Computed values

Crystal	Space group	Method	Result
BaPd₂Al	R-3m, rhombohedral	DFT-r2SCAN	mean Bader basin volume (Ba) 28.6 Å³; mean Bader basin volume (Pd) 27.2 Å³; mean Bader basin volume (Al) 12.2 Å³
AlSn4	P2/c	DFT-r2SCAN	mean Bader basin volume (Al) 15.7 Å³; mean Bader basin volume (Sn) 28.8 Å³